Computed values

PET-OMat-S (machine-learned potential) gives CaPd2P4 [I4/mmm] a lowest zone-centre optic mode frequency (negative when imaginary) of 61.73 cm-1. GGA-PBEsol predicts that NiAuBi3 [P2_1/m] (applied [010]–[001] shear of +4.5%) has a lowest zone-centre optic mode frequency (negative when imaginary) of 29.95 cm-1. PET-OMat-S (machine-learned potential) gives CoCu2In2 [P3m1] (at 16 GPa) a lowest zone-centre optic mode frequency (negative when imaginary) of 121.0 cm-1. r²SCAN predicts that SrIn2O4 (strontium indate) [Fd-3m] has a lowest zone-centre optic mode frequency (negative when imaginary) of 97.99 cm-1, an average κL at 300 K of 9.680 W/(m K) and an orientation-averaged phonon thermal conductivity at 300 K for isotopically pure material of 9.692 W/(m K).